Calculated properties

Q: What does r2SCAN+rVV10 give for amorphous Hf63Ti27Si10 oxide (remark: a learned potential made the glass)?
A: The density is 7.301 g/cm3, the elastic modulus is 129.394 GPa, the average cation coordination number is 5.965, the avg. bond length is 2.032 angstrom and the formation energy E_f is -3.526 eV atom⁻¹.

Task: estimate the a learned potential result for amorphous Mg0.56Si0.44O0.735N0.47.
Answer: density 2.839 g/cm3, atomic density (N) 85.082 atoms/nm³ and average cation coordination number 4.418